Computed values

MgZrTa₂O₈ (P2, monoclinic) was studied in AM05, where its calculated widest gap near the Fermi level equals 3.848 eV and its calculated gap between filled and empty levels equals 3.848 eV.
Sb incorporated on the Cd sublattice (Sb_Cd) (site 2 of 6) in Cd₃ZnS₃Te (P1, triclinic) (1/12 substitution) was studied in HSE, where its calculated widest gap near the Fermi level equals 0.955 eV, its calculated gap between filled and empty levels equals 0.580 eV, its net spin moment of the cell equals 1 μB and its largest spin moment on one atom equals 0.322 μB.